First-principles data

formula; space group; method; remark; E_f [eV per atom]
InSe3; P1; PBEsol+D3(BJ); doubtful: it includes the strain energy of another functional's geometry; -0.18
TaMo2MnRu2; I4/mmm; DFT (PBEsol); -; 0.03
Cs₂TlSb; Imm2, No. 44; r2SCAN meta-GGA; -; -0.48
BaSrGa₆AlIn; Imm2, No. 44; DFT (PBEsol); -; -0.40